Computed values

When the (311) surface of Pd (space group Fm-3m) (10.5 Å film) is calculated with PBEsol, the density of states within about 0.2 eV of the Fermi level is 2.185 states/eV per atom.

When SrPdP (space group P6$_3$/mmc) is calculated with TM, the density of states within about 0.2 eV of the Fermi level is 0.553 states/eV per atom.

When the (110) surface plane of Ta$_3$VW$_4$ (space group P4/mmm) (6.7 Å film) is calculated with r²SCAN+D3(BJ)-ATM+SOC (remark: doubtful), the density of states within about 0.2 eV of the Fermi level is 0.868 states/eV per atom.

When the (10$\bar{1}$0) surface plane of Mg$_6$Y$_2$Zr (space group P6/mmm) (7.7 Å film) is calculated with HSE12s, the density of states within about 0.2 eV of the Fermi level is 1.053 states/eV per atom.